Task: estimate the r2SCAN+rVV10 result for the reaction Ge-Ge + CH3OH → Ge-OCH3 + H-Ge of one molecule with one Ge-Ge bond in GeSe (amorphous) (at one 2.47 Å bond picked as typical, with the attacked Ge bonded to 2 Se and 2 Ge, and the leaving Ge to 2 Se and 2 Ge at angles of 91°, 102° and 151° to the bond, before the molecule comes) (remark: a learned potential made the glass).
Answer: Bader charge on the attacked Ge atom 0.53 e and Bader charge of the leaving germanium 0.52 e